Computed values

ordered Sn₀.₂₅Si₀.₇₅ (No. 115), strained +2.4% in shear between [001] and [100] | GW (G₀W₀@PBE) | calculated smallest direct gap 0.900 eV
BAl₃N₄ (No. 156) | PBE | static dielectric constant 11.6
Ga₂InAlSb₄ (No. 156) | MACE-MPA-0 (machine-learned potential) | volume 31.3 Å³ per atom
La₅YO₉ (No. 8), -2.4% (010) biaxial strain | PBEsol | longest distance from O to its first shell of neighbours 3.145 Å | strain normal to the (010) plane 2.469 %
Ta2O5 (Cmmm), +1% biaxial strain in the (001) plane | mBJ | hole mass (harmonic mean over directions) 2.708 m_e
Y₂InAlN₄ (No. 10) | PBE | calculated smallest direct gap 1.608 eV
HfVSiGe (No. 8) | PET-OMAD-S (machine-learned potential) | volume 15.5 Å³ per atom
Ru₂Co₅Ni (No. 123), cell parameters taken from Fe₂Co₅Ni | PBEsol | mean distance to the nearest neighbour 2.428 Å | mean distance from the Ru site to its 12 nearest neighbours 2.497 Å
ScAl3O6 (Cm), +2.4% biaxial strain in the (100) plane | r2SCAN | hole mass (harmonic mean over directions) 3.863 m_e | energy relative to the unstrained cell 11.33 meV/atom | mean in-plane stress, positive in tension 7.392 GPa
AgAl₃ (No. 123) | r2SCAN | density of states within about 0.2 eV of the Fermi level 0.331 states/eV per atom
Mg3ZnS4 (Pm-3m), on the lattice of Mg3ZnSe4 | PBE | lowest optical phonon at the zone centre (negative if imaginary) -127.2 cm⁻¹
YSc₂InN₄ (No. 139), uniaxial strain ∥ [110]: -1.6% | PBE (remark: doubtful) | hole mass (harmonic mean over directions) 0.433 m_e
CuFeSeTe (No. 25), -0.8% (001) biaxial strain | rev-vdW-DF2 | volume 21.3 Å³ per atom
LiFeP (No. 129), uniaxial strain ∥ [001]: +1.5% | PET-MAD-S 1.6 (machine-learned potential) | volume 13.3 Å³ per atom
GeSi₃C₃Sn (No. 25) | GFN1-xTB (tight binding) (remark: without LO-TO splitting) | highest zone-center phonon 767 cm⁻¹
cinnabar-type CdTe (No. 152), -0.75% (0001) biaxial strain | PBE | lattice constant a 4.565 Å | lattice constant c 10.54 Å | density 6.288 g/cm³ | mean distance to the nearest neighbour 2.876 Å | shortest distance from Te to its first shell of neighbours 2.876 Å | longest distance from Te to its first shell of neighbours 2.884 Å; vs experiment: unstrained CdTe (zincblende, F-43m): density 5.87 g/cm³
Cs₂MoCl₃Br₃ (No. 160) | AM05 | density of states within about 0.2 eV of the Fermi level 0.739 states/eV per atom | spin polarisation near the Fermi level 100 % | largest spin moment on one atom 1.712 μB
CsTlCl₂ (No. 164) | PBE | lowest optical phonon at the zone centre (negative if imaginary) 17.50 cm⁻¹ | mean electronic relative permittivity 3.023 | long-wavelength refractive index (mean over directions) 1.739 | birefringence (extraordinary less ordinary index) 0.011
ordered W₀.₅Mo₀.₅C (No. 166) | SCAN (remark: doubtful: it includes the strain energy of another functional's geometry) | formation energy 0.28 eV per atom
LiCaSb (No. 129) | PBEsol | elastic constant C13 25.79 GPa | elastic constant C33 51.75 GPa | elastic constant C44 30.94 GPa | Poisson's ratio (Hill average) 0.209 | longitudinal speed of sound in a polycrystal 4.482 km/s | transverse speed of sound in a polycrystal 2.719 km/s
KScCd₂F₈ (No. 8), cell parameters taken from KScZn₂F₈ | WC | electron effective mass 0.66 electron masses
La₂FeTiO₆ (No. 123) | PBEsol | density of states within about 0.2 eV of the Fermi level 0.395 states/eV per atom | spin polarisation near the Fermi level -59.56 %
TaSeS (P-6m2) | MACE-MPA-0 (machine-learned potential) (remark: doubtful: it includes the strain energy of another functional's geometry) | formation energy -0.92 eV per atom
NbMoCSi (P3m1) | MACE-MPA-0 (machine-learned potential) | volume 13.0 Å³ per atom
GaSe, atomically thin sheet, uniaxial strain of +1% parallel to the shortest primitive vector | PW91 | energy relative to the unstrained cell 0.527 meV/atom | uniaxial stress, positive in tension 0.641 N/m
Al₂ZrO₅ (No. 63), +1% (001) biaxial strain | r2SCAN | lattice constant a 3.669 Å | lattice constant b 9.630 Å | lattice constant c 10.19 Å | density 4.155 g/cm³ | mean distance to the nearest neighbour 1.894 Å | shortest distance from Al to its first shell of neighbours 1.825 Å
HfSnO₄ (No. 65), +3% (001) biaxial strain | LDA | lowest optical phonon at the zone centre (negative if imaginary) 120.0 cm⁻¹ | mean electronic relative permittivity 4.618
InLiO (No. 123) | SevenNet-l3i5 (machine-learned potential) | bulk modulus 85 GPa
HgMn₃Te₄ (No. 164), collinear AFM, moments changing sign from one (101̄0) plane to the next | PBE | density of states within about 0.4 eV of the Fermi level 0.639 states/eV per atom | largest spin moment on one atom 3.517 μB | energy relative to the ferromagnetic start 32.31 meV per Mn atom
CsCl-type LuAu | r2SCAN | bulk modulus 106 GPa
TaP (No. 187) | SCAN | formation energy -0.93 eV per atom
Hf2ZrTi2N5 (R3m), -0.75% biaxial strain in the (0001) plane | LDA | lattice constant a 3.069 Å | lattice constant c 38.02 Å | density 9.865 g/cm³ | mean distance to the nearest neighbour 2.163 Å | shortest distance from Hf to its first shell of neighbours 2.192 Å | longest distance from Hf to its first shell of neighbours 2.218 Å